Simulation summary

1. TlUH₂Cl₈ (P1̄, triclinic): r2SCAN+rVV10 mean Bader basin volume V$_{Bader}$ of Tl 33.3 Å³, mean Bader basin volume V$_{Bader}$ of U 17.2 Å³, mean Bader basin volume V$_{Bader}$ of H 4.1 Å³, mean Bader basin volume V$_{Bader}$ of Cl 32.4 Å³
2. AgGa4Al5 (C2/m): r²SCAN Ag 4d partial density of states at the Fermi level per eV per Ag atom 0.046, Ga 4s partial density of states at the Fermi level per eV per Ga atom 0.096, Ga 4p partial density of states at the Fermi level per eV per Ga atom 0.22, Al 3p partial density of states at the Fermi level per eV per Al atom 0.21
3. SiP (R-3m): r2SCAN+rVV10 energy above the ground-state hull 0.0 meV atom⁻¹, crystal binding energy relative to isolated atoms 4.35 eV per atom, volumetric mass density 2.39 g/cm³; vs expt.: SiP (Cmc21): density = 2.4 g/cm³ (powder)
4. FrLiMnSe2 (I-4m2): r2SCAN+rVV10 m$_{e}$* in the ab plane 0.93 m₀, electron effective mass along the c axis 2.3 m₀